DFT results

- MgZn2-type ScRu₂: SCAN cell volume per atom 16 Å³ per atom
- Nb₂MnSi₆ (space group C222), +2% (001) biaxial strain: MACE-MPA-0 (machine-learned potential) cell volume per atom 14 Å³ per atom
- Mn₂NiCu (space group R3m): DFT (PBEsol) cell volume per atom 11 Å³ per atom
- BaCaNb₂O₆ (space group Pmm2): DFT (PBEsol) cell volume per atom 13 Å³ per atom
- InGaNSb (space group Pmm2): DFT-LDA cell volume per atom 20 Å³ per atom
- CuCoOSe (space group R3m): PET-MAD-S 1.6 (machine-learned potential) cell volume per atom 14 Å³ per atom
- Zr₃Ta₃Al₂C₄ (space group P3m1): r2SCAN meta-GGA cell volume per atom 15 Å³ per atom
- Ge₇Si₃ (space group R3m), +0.8% (10-10) biaxial strain: GFN1-xTB (tight binding) cell volume per atom 24 Å³ per atom